Q: What does ωB97M-V//ωB97X-D3(BJ) give for the gas-phase dissociative ionization e⁻ + tBuCl → CH3CClCH3 + CH3⁺ + 2 e⁻ (parent molecule: tert-butyl chloride)?
A: The thermodynamic threshold energy at 0 K is 13.42 eV.

Task: estimate the r2SCAN result for an O atom (bonded to 1 In, 2 Ga and 1 Zn; 3.64 Å from the defect) at an O vacancy holding one H (charge +1; as H on metal; the missing O was bonded to 3 In; nearest metals In at 1.9 Å, In at 2.2 Å, In at 2.3 Å, Ga at 2.9 Å and Ga at 3.5 Å) in a-InGaZnO<sub>4</sub> model prepared by cooling at 3 K/ps (remark: such values missed their lab check; a learned potential made the glass).
Answer: ¹⁷O QCC (C_Q) -1.93 MHz and asymmetry parameter of the nuclear quadrupole interaction 0.54

Task: estimate the HSE06 result for tellurium at the oxygen position (Te<sub>O</sub>) in monoclinic ZrO<sub>2</sub> (4-coordinate O site, mean O–Zr bond length 2.21 Å, spin-only moments 1 μB (charge +3) and 0 μB (charge +2), charge +2 in a higher-lying local minimum) (remark: it has rearranged away from the named sites; one charge is never the lowest (negative U); the host also self-traps holes; such energies were too low in their lab check).
Answer: vertical emission energy for recombination of a valence band hole with the defect in charge state +2 1.31 eV and vertical photoionization energy for hole emission from charge state +3 3.75 eV

Q: What does HSE06 ΔSCF give for the mean line of the regular O atoms inside the amorphous Al2O3 in a stack of o-phase Hf<sub>0.5</sub>Zr<sub>0.5</sub>O<sub>2</sub>(100) on an amorphous Al<sub>2</sub>O<sub>3</sub> layer (remark: one small model of the interface; the alloy is an ordered stand-in; includes this model's interface dipole)?
A: The core-level O 1s binding energy (from the valence band maximum of orthorhombic Hf0.5Zr0.5O2, calibrated to one measured line) is 528.12 eV.

Q: What does optB88-vdW//rev-vdW-DF2 give for SiH<sub>3</sub>Cl adsorbed on the silicon-terminated (112) face of tetragonal MoSi<sub>2</sub> already covered with 12.1 oxygen atoms per square nanometer (1.24 nm² surface supercell) (remark: the same calculation in rev-vdW-DF2 missed its lab check on clean surfaces; the surface itself rearranges; the layer has a lower arrangement that the search missed; may include a further rebuilding of the surface)?
A: The adsorption energy E<sub>ads</sub> (negative = bound) is -0.66 eV.

Q: What does HSE06 give for a near-interface Si dangling bond backed by three Si, Al<sub>2</sub>O<sub>3</sub> on Si(001) (at a depth of 0.9 Å in Si, measured from interface 1 between its upper (001) face and Al<sub>2</sub>O<sub>3</sub>) (remark: one site in one model; this method failed its lab check)?
A: The 0/-1 CTL referenced to the VBM of amorphous Al<sub>2</sub>O<sub>3</sub> is 2.78 eV and the thermodynamic transition level (0/-1), energy below the conduction band minimum of amorphous Al<sub>2</sub>O<sub>3</sub> is 2.66 eV.

Task: estimate the B3LYP-D4/C-PCM with no outer waters result for the [Sr(H<sub>3</sub>SiO<sub>4</sub>)(H<sub>2</sub>O)<sub>6</sub>]⁺ cation in water (distorted dodecahedral, singlet, ligand bound by 1 O and 1 OH, protonated at O ×2 and coordinated O; ligand, in any protonation state: silicate).
Answer: bond length r(O-H) at the H bearing the most positive charge 0.970 Å, zero-point vibrational energy 487.8 kJ/mol and number of atoms coordinated to Sr 8

Task: estimate the r2SCAN + Boltzmann transport with a constant mean free path result for Zr<sub>5</sub>Sb<sub>3</sub>S [P6<sub>3</sub>/mcm, #193] (r²SCAN geometry) (remark: this method missed its lab check; so anisotropic that a polycrystal's value can lie far from the mean).
Answer: apparent carrier concentration from the magnitude of the mean Hall coefficient at 295 K 0.896 ×10²² cm⁻³ and Hall-effect mobility at 295 K per nm of carrier mean free path 2.93 cm²/(V s)

Task: estimate the LAK result for substitutional H at the O site in an amorphous SiO<sub>2</sub> stack between Mo(110) electrodes with 1.8 extra O/nm² (d = 1.1 Å from the electrode's outermost plane, interface 1, 2 Mo + 1 Si coordination, 8.9×10¹³ cm^-2) (remark: one site in one model; the defect moves or rebonds away from this site; includes a wider rearrangement of the stack; only its sign was checked against measurements).
Answer: Δφ<sub>bn</sub> (positive if EWF rises) 0.16 eV

Q: What does LC-ωPBE-D3(BJ)/SMD//B3LYP-D4 give for the aqueous-phase reaction of OH⁻ with Si(OH)<sub>3</sub>-SiH<sub>3</sub> (Si cluster model) that breaks the Si-Si bond (1 further explicit water, etchant at 1 mol/L, associative path) (remark: this method missed its lab check; with so few waters the separated reactants lie too high, so the etchant seems too reactive)?
A: The ΔG of the product complex vs. separated reactants (25 °C) is -128.2 kJ/mol.

Q: What does rev-vdW-DF2 give for the reaction IrF* → Ir* + F* on Al/Ir-terminated IrAl(110) (remark: this method missed its lab check)?
A: The activation barrier relative to the adsorbed reactant is 1.03 eV.

Q: What does ωB97M-V//ωB97X-D3(BJ) give for the gas-phase dissociation GeCl2Br2 → GeCl2Br + Br (remark: not checked against measurements)?
A: The BDE at 0 K is 3.05 eV.

Task: estimate the LAK with a full core hole on r2SCAN geometries result for an O atom (neighbours Ga at 1.78 Å (which has 4 O), In at 2.06 Å (6 O), In at 2.08 Å (5 O)) in amorphous In-Ga oxide (In:Ga = 3:1) (defect-free, quenched sample 4, 1 eV broadening, energy scale calibrated to ZnO's measured peak) (remark: not checked against measurements; a learned potential made the glass).
Answer: σ<sub>peak</sub> (O K-edge absorption, 1st of 3 peaks) 0.99 Mb, X-ray absorption cross-section σ at the 2nd of 3 O K-edge peaks 0.65 Mb and O K-edge absorption cross section at the 3rd of 3 peaks 0.46 Mb

Q: What does ωB97M-V/C-PCM//B3LYP-D4 give for the aqueous cleavage of the Si-N bond of Si(NH2)(OH)2-NHSiH3 (a cluster model of silicon nitride) by HF with H3O⁺ (3 further explicit waters, etchant at 1 mol/L, its parts already together, associative path) (remark: this method missed its lab check; the change with temperature is unreliable; probably overstates the barrier, as another protonated group would leave first; rough, as its top isn't a saddle; ωB97M-V's Si-N barriers are far below those from measured etch rates)?
A: The log₁₀(k<sub>TST</sub>/s⁻¹) per bond (80 °C, [preassociated etchant] = 1 M) is 9.9.

Q: What does PBEsol give for a 2-atom Sb cluster on bare GaN(10-10) (lowest form found, unreacted with the surface) (remark: the same calculation in r2SCAN+rVV10 missed its lab check)?
A: The energy gain per atom on clustering of isolated adatoms (positive if clustering is favourable) is 0.86 eV, the energy required to detach a single atom from the cluster onto the bare surface as an isolated adatom is 1.73 eV and the binding energy per atom relative to free atoms (positive = bound) is 3.29 eV.

Task: estimate the PBEsol on HSE06 geometries result for the aluminum-vacancy pair (Al<sub>Si</sub>–V<sub>O</sub>) in sinoite (Si<sub>2</sub>N<sub>2</sub>O) (charge 0, spin 1/2, about C1 symmetry, nucleus: O with 2 Si at 1.62 to 1.63 Å, 3.72 Å from the atom with the most spin, mean of 2 alike) (remark: this charge is never the stable one).
Answer: isotropic hyperfine parameter a for ¹⁷O -4.79 MHz, A<sub>dip</sub>(¹⁷O) (A∥ = A<sub>iso</sub> + 2A_dip) -0.59 MHz, ¹⁷O nuclear quadrupole coupling e²Qq/h -5.10 MHz and Voronoi atomic spin population ρ 0.004 electrons

Q: What does scalar-relativistic MP2 give for an isolated Te⁰–Re⁰ atom pair (vs. E<sub>cm</sub>, classical scattering on the repulsive part of V(r), lowest state found) (remark: not checked against measurements)?
A: The elastic momentum-transfer cross section Q<sub>m</sub> at 100 eV is 5.70 Å².

Q: What does PBEsol give for HfO<sub>2</sub>, polar orthorhombic phase (Pca21) ((011)-oriented film under -3% epitaxial (biaxial) strain, coherent polarization switching through the tetragonal phase) (remark: not checked against measurements)?
A: The polarization switching barrier is 62.1 meV per formula unit and the spontaneous polarisation along c, taken as half the switched charge is 60.0 μC cm⁻².

Q: What does PBEsol give for the band of the Si-H stretch of SiH bonded to three Si (one mode per cell) at the reacting site after the step SiH4(g) → SiH3* + H* (at two bonded surface atoms (bare Si and bare Si)) on otherwise H-terminated Si(110) (1.3 nm² supercell) (remark: not checked against measurements; the product may have lower forms)?
A: The out-of-plane IR intensity per cell is 5.2 km/mol.

Task: estimate the rev-vdW-DF2 result for SiCl<sub>3</sub>CH<sub>3</sub>* → SiCl<sub>2</sub>CH<sub>3</sub>* + Cl* on the Si-terminated CoSi<sub>2</sub>(111) surface (remark: this method missed its lab check).
Answer: activation barrier relative to the adsorbed reactant 1.01 eV and transition-state energy referenced to the vapor-phase reactant 0.60 eV

Task: estimate the r2SCAN result for a Zn atom (neighbours O at 1.82, 1.89 and 1.89 Å; nearest metal Zn at 2.71 Å; 2.44 Å from the defect) at an O vacancy (charge +2; the missing O was bonded to 4 Zn; nearest metals Zn at 2.1 Å, Zn at 2.3 Å, Zn at 2.3 Å, Zn at 2.4 Å and Zn at 2.9 Å) in non-crystalline Ga-Zn oxide of metal composition Ga:Zn = 1:5 (remark: not checked against measurements; a learned potential made the glass; without the cell's charged background, about 0.2 eV higher per unit of positive charge; with the core hole its sign may differ).
Answer: initial-state ΔBE(Zn 1s) vs. the Zn mean in the defect-free film 0.89 eV and Zn 1s binding energy shift without final-state effects, relative to the same atom in the absence of the defect 1.14 eV

Q: What does r2SCAN with HSE06 band edges give for zirconium at the scandium position (Zr<sub>Sc</sub>) in cubic Sc<sub>2</sub>O<sub>3</sub> (site 8a, first coordination shell 6 × O, average site–O distance 2.12 Å) (remark: this method missed its lab check)?
A: The maximum stable charge state is 1 e and the lowest value of q among the stable charge states is -1 e.

Q: What does PBE0-D3(BJ)//ωB97X-D3(BJ) give for the gas-phase dissociative ionization e⁻ + SbOF3 → SbF3⁺ + O + 2 e⁻ (remark: not checked against measurements)?
A: The thermodynamic threshold energy at 0 K is 13.69 eV.

Q: What does B2GP-PLYP-D3(BJ)//ωB97X-D3(BJ) give for the gas-phase ion-pair formation e⁻ + Al(vinyl)Cl2 → AlCl2⁻ + C2H3⁺ + e⁻ (remark: not checked against measurements)?
A: The thermodynamic threshold energy at 0 K is 10.24 eV.